[r2SCAN] diffusion of Sb along the (10-11)[1-210] symmetric tilt GB in hcp Ru (remark: this method missed its lab check): relative stability of substitutional Sb (energy above the lowest-energy Sb state there) = 0.00 eV, energy of the Sb_Ru–V_Ru pair relative to the most stable Sb state there = 1.35 eV